Computed values

At the Boltzmann equation in the hybrid HSE06 level, Sc7In3N2 in Cmmm (temperature: 750) shows a mean ratio of phonon linewidth to phonon frequency at 750 K from the Boltzmann equation with HSE06 force constants of 2.52 % and a relative coherence contribution to the lattice thermal conductivity at 750 K (BTE, HSE06) of 8.06 %.